Compound, Space group, Theory, Result
orthorhombic Sr₃Ir₃Zn intermetallic, Cmcm, r²SCAN, Vzz(Zn) -9.95 ×10²¹ V/m²; electric field gradient asymmetry η at the zinc nucleus 0.76; absolute value of the nuclear quadrupole coupling constant of zinc 29.4 MHz; highest Zn NQR frequency 8.08 MHz
monoclinic C₁₀H₁₆ClNO₄, P2₁/m, r²SCAN+rVV10, Vzz(N) 2.01 ×10²¹ V/m²; electric field gradient asymmetry η at the nitrogen nucleus 0.18; absolute value of the nuclear quadrupole coupling constant of nitrogen 0.993 MHz; highest N NQR frequency 0.790 MHz; Vzz(Cl) -0.79 ×10²¹ V/m²; electric field gradient asymmetry η at the chlorine nucleus 0.12
tetragonal iron nickel gold nitride (FeNi₂AuN), P4/mmm, r²SCAN, Vzz(N) -0.76 ×10²¹ V/m²; electric field gradient asymmetry η at the nitrogen nucleus 0.00; absolute value of the nuclear quadrupole coupling constant of nitrogen 0.374 MHz; highest N NQR frequency 0.281 MHz
rhombohedral PS₂Zr₂, R3̄m, r²SCAN+rVV10, Vzz(S) 0.09 ×10²¹ V/m²; electric field gradient asymmetry η at the sulfur nucleus 0.00; absolute value of the nuclear quadrupole coupling constant of sulfur 0.148 MHz; highest S NQR frequency 0.074 MHz
CdScO(AsO4), C2/c, r²SCAN, Vzz(Cd) -19.6 ×10²¹ V/m²; electric field gradient asymmetry η at the cadmium nucleus 0.63; Vzz(Sc) -9.05 ×10²¹ V/m²; electric field gradient asymmetry η at the scandium nucleus 0.17; absolute value of the nuclear quadrupole coupling constant of scandium 48.1 MHz; highest Sc NQR frequency 10.3 MHz
monoclinic Br₄NbOTl, C2, r²SCAN+rVV10, Vzz(O) -1.98 ×10²¹ V/m²; electric field gradient asymmetry η at the oxygen nucleus 0.14; absolute value of the nuclear quadrupole coupling constant of oxygen 1.23 MHz; highest O NQR frequency 0.367 MHz
orthorhombic SrLa₇ intermetallic, Immm, r²SCAN, Vzz(Sr) 2.90 ×10²¹ V/m²; electric field gradient asymmetry η at the strontium nucleus 0.65; absolute value of the nuclear quadrupole coupling constant of strontium 21.4 MHz; highest Sr NQR frequency 3.44 MHz
trigonal yttrium carbide (Y₃C₂), P3̄m1, r²SCAN+rVV10, Vzz(C) 0.64 ×10²¹ V/m²; electric field gradient asymmetry η at the carbon nucleus 0.00
NiIr2, Cmcm, r²SCAN, Vzz(Ni) 2.85 ×10²¹ V/m²; electric field gradient asymmetry η at the nickel nucleus 0.48; absolute value of the nuclear quadrupole coupling constant of nickel 11.2 MHz; highest Ni NQR frequency 5.79 MHz
tetragonal magnesium titanium nickel antimonide (MgTiNi₂Sb₂), I4̄2d, r²SCAN, Vzz(Sb) -3.54 ×10²¹ V/m²; electric field gradient asymmetry η at the antimony nucleus 0.65; absolute value of the nuclear quadrupole coupling constant of antimony 46.5 MHz; highest Sb NQR frequency 13.0 MHz
hexagonal rhodium platinum zinc germanide (RhPtZn₄Ge₂), P6̄m2, r²SCAN, Vzz(Rh) 0.95 ×10²¹ V/m²; electric field gradient asymmetry η at the rhodium nucleus 0.00
orthorhombic TiNbZnIn intermetallic, Pmmm, r²SCAN, Vzz(In) -14.3 ×10²¹ V/m²; electric field gradient asymmetry η at the indium nucleus 0.24; absolute value of the nuclear quadrupole coupling constant of indium 267 MHz; highest In NQR frequency 44.3 MHz